DFT results

Task: estimate the transition-state theory on r²SCAN+rVV10 result for the reaction Si-CH3 + H2S → Si-SH + CH4 of one molecule with one Si-CH3 bond in amorphous organosilicate dielectric (SiCOH) averaging 0.33 methyl groups per silicon atom (simulated as Si30C10O55H30) (attack at the Si of one SiO3C1 unit, 1.83 Å bond taken as typical, leaving C attached to 3 H and 1 Si at 110°, 111° and 112° to this bond) (remark: not checked against measurements; the glass is a bond-switching model; may be several orders of magnitude too high; no tunnelling or back reaction).
Answer: log10 rate coefficient (s⁻¹, molecule already at the bond, 25 °C) -34.4 and base-10 logarithm of the per-bond reaction rate in s⁻¹ under equilibrium with the gas phase (p = 1 bar, T = 25 °C) -34.7

Task: estimate the transition-state theory on r²SCAN+rVV10 result for the reaction Si-Si + HCl → Si-Cl + H-Si of one molecule with one Si-Si bond in amorphous Si44O66 cell representing SiOₓ at x = 1.5 (single reaction site chosen for low E_TS, 2.3 Å bond, first shell of attacked Si: 2 O and 2 Si, of leaving Si: 3 O and 1 Si, θ at the leaving atom = 107°, 108° and 116° relative to the bond) (remark: not checked against measurements; the glass is a bond-switching model; other bonds change too; may be several orders of magnitude too high; no tunnelling or back reaction).
Answer: log10 rate coefficient (s⁻¹, molecule already at the bond, 25 °C) -5.8 and base-10 logarithm of the per-bond reaction rate in s⁻¹ under equilibrium with the gas phase (p = 1 bar, T = 25 °C) -6.5

Q: What does transition-state theory on r²SCAN+rVV10 give for the reaction Ga-O + H2S → Ga-SH + H-O of one molecule with one Ga-O bond in Ga2O3 with an amorphous structure (one representative site, d(Ga–O) = 1.85 Å, ∠Ga–O–Ga = 126°, attacked Ga bound to 5 O, leaving O to 2 Ga) (remark: not checked against measurements; a learned potential made the glass; other bonds change too; may be several orders of magnitude too high; the search is unsure in glasses with a metal; rough, as the saddle's unstable mode wasn't resolved; the attacked bond doesn't fully break; no tunnelling or back reaction)?
A: The log10 rate coefficient (s⁻¹, molecule already at the bond, 25 °C) is 5.7 and the base-10 logarithm of the per-bond reaction rate in s⁻¹ under equilibrium with the gas phase (p = 1 bar, T = 25 °C) is -29.9.

Q: What does BEEF-vdW + harmonic transition-state theory on rescaled rev-vdW-DF2 geometries and vibrations give for diffusion of F toward the bulk at the Al-terminated θ-CuAl2(001) surface (weakest-bound atom of a 9.6 atoms/nm² F adlayer (7 per supercell), from its preferred adsorption site to its preferred subsurface site in the top 2.15 Å, others still adsorbed) (remark: not checked against measurements; the layer reconstructs the surface, and other reconstructions may be lower; a whole plane shifted sideways, so it may depend on the slab's size; the saddle leads to a state with a displaced host atom)?
A: The lg(k/s⁻¹) at 200 °C is -2.0, the lg(k/s⁻¹) at 300 °C is 0.6 and the lg(k/s⁻¹) at 400 °C is 2.4.

Task: estimate the rev-vdW-DF2 + harmonic transition-state theory result for inward migration of H at the ZrSi2(021) surface with Si termination (axes c < a < b, 1.6 H atoms/nm², from its most stable site on the surface to that up to 2.58 Å deep, no tunneling) (remark: not checked against measurements).
Answer: lg(k/s⁻¹) at 200 °C 4.1, lg(k/s⁻¹) at 300 °C 5.7 and lg(k/s⁻¹) at 400 °C 6.8

Q: What does r²SCAN+rVV10 + harmonic transition-state theory on rescaled rev-vdW-DF2 geometries and vibrations give for in-diffusion of F at Mo/Si-terminated tetragonal MoSi2(110) (θ = 1.9 F atoms nm⁻², penetration from the preferred surface site to the preferred site 2.15–4.3 Å deep) (remark: not checked against measurements; rough, as the saddle is mainly a motion of other atoms; the saddle leads to a state with a displaced host atom)?
A: The lg(k/s⁻¹) at 200 °C is -51.1, the lg(k/s⁻¹) at 300 °C is -40.2 and the lg(k/s⁻¹) at 400 °C is -32.5.

Task: estimate the transition-state theory on r²SCAN+rVV10 result for the reaction Y-O + NH3 → Y-NH2 + H-O of one molecule with one Y-O bond in Y2O3 with an amorphous structure (at one 2.33 Å Y–O bond chosen for a low-energy product, with the attacked Y bonded to 7 O and the leaving O bonded to 4 Y at 103°, 132° and 139° to the bond) (remark: not checked against measurements; a learned potential made the glass; other bonds change too; may be several orders of magnitude too high; the search is unsure in glasses with a metal; no tunnelling or back reaction).
Answer: log10 rate coefficient (s⁻¹, molecule already at the bond, 25 °C) 10.2

Q: What does transition-state theory on r²SCAN+rVV10 give for the reaction Si-O + HBr → Si-Br + H-O of one molecule with one Si-O bond in amorphous HfSiO4 (at one 1.62 Å bond picked as typical, with the attacked Si bonded to 4 O, and the leaving O to 2 Si at an angle of 138° to the bond) (remark: not checked against measurements; a learned potential made the glass; may be several orders of magnitude too high; the search is unsure in glasses with a metal; rough, as the saddle's unstable mode wasn't resolved; no tunnelling or back reaction)?
A: The log10 rate coefficient (s⁻¹, molecule already at the bond, 25 °C) is -19.8 and the base-10 logarithm of the per-bond reaction rate in s⁻¹ under equilibrium with the gas phase (p = 1 bar, T = 25 °C) is -31.5.

Task: estimate the transition-state theory on r²SCAN+rVV10 result for the reaction Al-O + HCl → Al-Cl + H-O of one molecule with one Al-O bond in amorphous Al2SiO5 (at one 1.75 Å bond picked as typical, with the attacked Al bonded to 4 O, and the leaving O to 1 Si and 2 Al at angles of 116° and 150° to the bond) (remark: not checked against measurements; a learned potential made the glass; may be several orders of magnitude too high; the search is unsure in glasses with a metal; the attacked bond doesn't fully break; a higher saddle may lie on the way; no tunnelling or back reaction).
Answer: log10 rate coefficient (s⁻¹, molecule already at the bond, 25 °C) 4.7 and base-10 logarithm of the per-bond reaction rate in s⁻¹ under equilibrium with the gas phase (p = 1 bar, T = 25 °C) -65.4

Task: estimate the transition-state theory on r²SCAN+rVV10 result for the reaction Si-Si + HCl → Si-Cl + H-Si of one molecule with one Si-Si bond in amorphous Si40O70 cell representing SiOₓ at x = 1.75 (single reaction site chosen for low E_TS, 2.35 Å bond, first shell of attacked Si: 3 O and 1 Si, of leaving Si: 3 O and 1 Si, θ at the leaving atom = 102°, 103° and 132° relative to the bond) (remark: not checked against measurements; the glass is a bond-switching model; may be several orders of magnitude too high; the highest of 2 saddles; no tunnelling or back reaction).
Answer: log10 rate coefficient (s⁻¹, molecule already at the bond, 25 °C) -9.3 and base-10 logarithm of the per-bond reaction rate in s⁻¹ under equilibrium with the gas phase (p = 1 bar, T = 25 °C) -10.6

Q: What does transition-state theory on r²SCAN+rVV10 give for the reaction Zr-O + NH3 → Zr-NH2 + H-O of one molecule with one Zr-O bond in amorphous Zr2Al2O7 (at one 2.02 Å bond picked as typical, with the attacked Zr bonded to 7 O, and the leaving O to 1 Al and 2 Zr at angles of 106° and 121° to the bond) (remark: not checked against measurements; a learned potential made the glass; other bonds change too; the search is unsure in glasses with a metal; includes the molecule's move from another atom, where it may react more easily; the attacked bond doesn't fully break; no tunnelling or back reaction)?
A: The log10 rate coefficient (s⁻¹, molecule already at the bond, 400 °C) is 10.9 and the log10 rate coefficient (s⁻¹, molecule already at the bond, 900 °C) is 11.9.

Task: estimate the RPBE + harmonic transition-state theory on rescaled rev-vdW-DF2 geometries and vibrations result for diffusion of subsurface N toward the Ru(10-10) surface (least tightly bound of 7 adsorbed N per cell (10.1 per nm²), returning to its most stable surface site from its most stable site up to 2.15 Å below, with the others kept on the surface) (remark: not checked against measurements; metastable, as a structure with another adatom moved lies lower; the saddle leads to a state with another adatom moved).
Answer: lg(k/s⁻¹) at 200 °C 10.0, lg(k/s⁻¹) at 300 °C 10.6 and lg(k/s⁻¹) at 400 °C 11.0

Task: estimate the rev-vdW-DF2 + harmonic transition-state theory result for inward diffusion of F at the Si-terminated PtSi(011) surface (axes b < a < c, the most weakly bound atom of an adsorbed layer of 5.1 F atoms/nm² (4 per cell), with the others left on the surface, from its most stable site up to 2.37 Å deep to that 2.37 to 4.73 Å deep) (remark: not checked against measurements).
Answer: lg(k/s⁻¹) at 200 °C -7.0, lg(k/s⁻¹) at 300 °C -3.6 and lg(k/s⁻¹) at 400 °C -1.2

Task: estimate the rev-vdW-DF2 + harmonic transition-state theory result for outward diffusion of F at the Rh(110) surface (1.6 F atoms/nm², from its most stable site up to 2.15 Å deep to that on the surface) (remark: not checked against measurements; a host atom moved far off its site; the saddle leads to a state with a displaced host atom).
Answer: lg(k/s⁻¹) at 200 °C 7.8, lg(k/s⁻¹) at 300 °C 8.7 and lg(k/s⁻¹) at 400 °C 9.3

Task: estimate the RPBE + harmonic transition-state theory on rescaled rev-vdW-DF2 geometries and vibrations result for diffusion of subsurface H toward the Mo(111) surface (most weakly bound H of a 9.7 atoms/nm² adlayer (5 per cell), others left on the surface, from its most stable site ≤2.15 Å deep to the most stable surface site, no tunneling) (remark: not checked against measurements).
Answer: lg(k/s⁻¹) at 200 °C 10.7, lg(k/s⁻¹) at 300 °C 11.1 and lg(k/s⁻¹) at 400 °C 11.5

Q: What does RPBE + harmonic transition-state theory on rescaled rev-vdW-DF2 geometries and vibrations give for inward diffusion of C at the Ni-terminated δ-Ni2Si(100) surface (with b < a < c, C loading of 1.9 atoms/nm², from the most stable site in the first 2.15 Å beneath the surface to the most stable site 2.15–4.3 Å beneath it) (remark: not checked against measurements; the saddle leads to a state with a displaced host atom)?
A: The lg(k/s⁻¹) at 200 °C is -1.3, the lg(k/s⁻¹) at 300 °C is 1.2 and the lg(k/s⁻¹) at 400 °C is 2.9.

Task: estimate the transition-state theory on r²SCAN+rVV10 result for the reaction Si-C + H2S → Si-SH + H-C of one molecule with one Si-C bond in amorphous SiOC (9 at.% C, no H, modeled as Si42C10O64) (one representative site: d(Si–C) = 1.88 Å, attacked Si neighbors 2 O + 2 C, leaving C neighbors 4 Si, ∠Si–C–Si = 87°, 109°, 139° from this bond) (remark: not checked against measurements; the glass is a bond-switching model; may be several orders of magnitude too high; no tunnelling or back reaction).
Answer: log10 rate coefficient (s⁻¹, molecule already at the bond, 25 °C) -26.8 and base-10 logarithm of the per-bond reaction rate in s⁻¹ under equilibrium with the gas phase (p = 1 bar, T = 25 °C) -27.0

Task: estimate the transition-state theory on r²SCAN+rVV10 result for the reaction Ta-N + NH3 → Ta-NH2 + H-N of one molecule with one Ta-N bond in Ta3N5 with an amorphous structure (one typical site with d(Ta–N) = 2.06 Å, CN(attacked Ta) = 5 N, CN(leaving N) = 4 Ta, ∠Ta–N–Ta = 100°, 112° and 134° to this bond) (remark: not checked against measurements; a learned potential made the glass; other bonds change too; the search is unsure in glasses with a metal; includes the molecule's move from another atom, where it may react more easily; the attacked bond doesn't fully break; no tunnelling or back reaction).
Answer: log10 rate coefficient (s⁻¹, molecule already at the bond, 400 °C) 2.2 and log10 rate coefficient (s⁻¹, molecule already at the bond, 900 °C) 6.9

Q: What does rev-vdW-DF2 + harmonic transition-state theory give for inward diffusion of C at the ferromagnetic Co(0001) surface (starting at the energetically preferred surface site and ending at the preferred site in the first 2.15 Å below the surface, 2.1 C atoms/nm²) (remark: this method missed its lab check)?
A: The lg(k/s⁻¹) at 200 °C is 0.7, the lg(k/s⁻¹) at 300 °C is 2.8 and the lg(k/s⁻¹) at 400 °C is 4.3.

Q: What does transition-state theory on r²SCAN+rVV10 give for the reaction Ge-Se + H2O → Ge-OH + H-Se of one molecule with one Ge-Se bond in GeSe2 with an amorphous structure (local geometry of one site selected for a low transition state: Ge–Se 2.34 Å, Ge–Se–Ge 103°, 4 Se nearest neighbours at the attacked Ge, 2 Ge at the leaving Se) (remark: not checked against measurements; a learned potential made the glass; may be several orders of magnitude too high; the highest of 2 saddles; rough, as the saddle's unstable mode wasn't resolved; no tunnelling or back reaction)?
A: The log10 rate coefficient (s⁻¹, molecule already at the bond, 25 °C) is 7.1 and the base-10 logarithm of the per-bond reaction rate in s⁻¹ under equilibrium with the gas phase (p = 1 bar, T = 25 °C) is -1.3.

Task: estimate the RPBE + harmonic transition-state theory on rescaled rev-vdW-DF2 geometries and vibrations result for inward diffusion of N at the Al-terminated RuAl(100) surface (the most weakly bound atom of an adsorbed layer of 5.6 N atoms/nm² (4 per cell), with the others left on the surface, from its most stable site on the surface to that up to 2.15 Å deep) (remark: not checked against measurements; the saddle leads to a state with another adatom moved).
Answer: lg(k/s⁻¹) at 200 °C -4.3, lg(k/s⁻¹) at 300 °C -1.3 and lg(k/s⁻¹) at 400 °C 0.8

Q: What does transition-state theory on r²SCAN+rVV10 give for the reaction S-S + HBr → S-Br + H-S of one molecule with one S-S bond in GeS2 with an amorphous structure (single 2.05 Å S–S bond, a low-TS choice, attacked S linked to 1 S and 1 Ge, leaving S linked to 1 S and 1 Ge at an angle of 101° to the bond) (remark: not checked against measurements; a learned potential made the glass; other bonds change too; may be several orders of magnitude too high; the highest of 2 saddles; no tunnelling or back reaction)?
A: The log10 rate coefficient (s⁻¹, molecule already at the bond, 25 °C) is -4.6 and the base-10 logarithm of the per-bond reaction rate in s⁻¹ under equilibrium with the gas phase (p = 1 bar, T = 25 °C) is -4.8.

Q: What does BEEF-vdW + harmonic transition-state theory on rescaled rev-vdW-DF2 geometries and vibrations give for N out-diffusion at the Al/Ir-terminated IrAl(110) surface (N coverage 5.9 nm⁻² (3 per cell), least strongly bound atom, lowest-energy site at depth 2.15–4.3 Å → lowest-energy subsurface site at depth ≤ 2.15 Å, others stay on the surface) (remark: not checked against measurements; the layer reconstructs the surface, and other reconstructions may be lower; a whole plane shifted sideways, so it may depend on the slab's size)?
A: The lg(k/s⁻¹) at 200 °C is 2.8, the lg(k/s⁻¹) at 300 °C is 4.5 and the lg(k/s⁻¹) at 400 °C is 5.8.

Q: What does BEEF-vdW + harmonic transition-state theory on rescaled rev-vdW-DF2 geometries and vibrations give for inward migration of H at the N-terminated (10-11) surface of ε-TaN (H at 1.2 at./nm², from its strongest binding site on the surface to its strongest within 2.15 Å below it, uncorrected for tunneling) (remark: not checked against measurements)?
A: The lg(k/s⁻¹) at 200 °C is -2.4, the lg(k/s⁻¹) at 300 °C is 0.3 and the lg(k/s⁻¹) at 400 °C is 2.2.

Task: estimate the transition-state theory on r²SCAN+rVV10 result for the reaction Si-O + NH3 → Si-NH2 + H-O of one molecule with one Si-O bond in ZrSiO4 with an amorphous structure (one representative site, d(Si–O) = 1.64 Å, ∠Si–O–Si = 120°, attacked Si bound to 4 O, leaving O to 2 Si) (remark: not checked against measurements; a learned potential made the glass; other bonds change too; may be several orders of magnitude too high; the search is unsure in glasses with a metal; the highest of 2 saddles; includes the molecule's move from another atom, where it may react more easily; no tunnelling or back reaction).
Answer: log10 rate coefficient (s⁻¹, molecule already at the bond, 25 °C) -29.3

Q: What does transition-state theory on r²SCAN+rVV10 give for the reaction Si-O + CH3OH → Si-OCH3 + H-O of one molecule with one Si-O bond in amorphous Si2N2O (at one 1.64 Å bond picked as typical, with the attacked Si bonded to 1 O and 3 N, and the leaving O to 2 Si at an angle of 128° to the bond) (remark: not checked against measurements; a learned potential made the glass; other bonds change too; may be several orders of magnitude too high; includes the molecule's move from another atom, where it may react more easily; the attacked bond doesn't fully break; no tunnelling or back reaction)?
A: The log10 rate coefficient (s⁻¹, molecule already at the bond, 25 °C) is -34.0.

Task: estimate the r²SCAN+rVV10 + harmonic transition-state theory on rescaled rev-vdW-DF2 geometries and vibrations result for outward diffusion of H at the Si/Ti-terminated Ti5Si3(0001) surface (2.1 H atoms/nm², from its most stable site 2.15 to 4.3 Å deep to that up to 2.15 Å deep, no tunneling) (remark: not checked against measurements; the slab may have a lower magnetic state).
Answer: lg(k/s⁻¹) at 200 °C 7.4, lg(k/s⁻¹) at 300 °C 8.4 and lg(k/s⁻¹) at 400 °C 9.0

Q: What does r²SCAN+rVV10 + harmonic transition-state theory on rescaled rev-vdW-DF2 geometries and vibrations give for diffusion of subsurface B toward the W(110) surface (1.8 × 10¹⁴ B atoms/cm², migration from the most favorable site 2.15–4.3 Å deep to the most favorable one no deeper than 2.15 Å) (remark: not checked against measurements)?
A: The lg(k/s⁻¹) at 200 °C is -5.9, the lg(k/s⁻¹) at 300 °C is -2.6 and the lg(k/s⁻¹) at 400 °C is -0.2.

Q: What does transition-state theory on r²SCAN+rVV10 give for the reaction B-N + HCl → B-Cl + H-N of one molecule with one B-N bond in amorphous sp²-bonded BN (at one 1.44 Å bond picked as typical, with the attacked B bonded to 3 N, and the leaving N to 3 B at angles of 110° and 119° to the bond) (remark: not checked against measurements; the glass is a bond-switching model; may be several orders of magnitude too high; the highest of 2 saddles; a higher saddle may lie on the way; no tunnelling or back reaction)?
A: The log10 rate coefficient (s⁻¹, molecule already at the bond, 25 °C) is -17.6 and the base-10 logarithm of the per-bond reaction rate in s⁻¹ under equilibrium with the gas phase (p = 1 bar, T = 25 °C) is -30.7.

Q: What does rev-vdW-DF2 + harmonic transition-state theory give for inward diffusion of S at the Si/Ti-terminated C54-TiSi2(131) surface (axes a < b < c, 1.4 S atoms/nm², from its most stable site on the surface to that 2.15 to 4.3 Å deep) (remark: not checked against measurements; rough, as the saddle is mainly a motion of other atoms; the saddle leads to a state with a displaced host atom)?
A: The lg(k/s⁻¹) at 200 °C is -41.1, the lg(k/s⁻¹) at 300 °C is -31.7 and the lg(k/s⁻¹) at 400 °C is -25.1.

Q: What does transition-state theory on r²SCAN+rVV10 give for the reaction Nb-O + H2S → Nb-SH + H-O of one molecule with one Nb-O bond in Nb2O5 with an amorphous structure (one representative site, d(Nb–O) = 2.01 Å, ∠Nb–O–Nb = 141°, attacked Nb bound to 5 O, leaving O to 2 Nb) (remark: not checked against measurements; a learned potential made the glass; other bonds change too; may be several orders of magnitude too high; the search is unsure in glasses with a metal; includes the molecule's move from another atom, where it may react more easily; the attacked bond doesn't fully break; no tunnelling or back reaction)?
A: The log10 rate coefficient (s⁻¹, molecule already at the bond, 25 °C) is -3.3.

Task: estimate the rev-vdW-DF2 + harmonic transition-state theory result for outward diffusion of F at the Si/Ti-terminated TiSi(210) surface (axes b < c < a, the most weakly bound atom of an adsorbed layer of 5.1 F atoms/nm² (5 per cell), with the others left on the surface, from its most stable site up to 2.15 Å deep to that on the surface) (remark: not checked against measurements).
Answer: lg(k/s⁻¹) at 200 °C 8.9, lg(k/s⁻¹) at 300 °C 9.6 and lg(k/s⁻¹) at 400 °C 10.1